Calculated properties

r2SCAN predicts that Ag segregated at the Σ7 (321)[-111] symmetric tilt grain boundary in fcc Ir (A = 0.83 nm² per solute) (remark: not checked against measurements) has a free-surface segregation energy from a substitutional site in bulk Ir (negative if bound) (solute at its most stable site on either fracture surface) of -2.32 eV.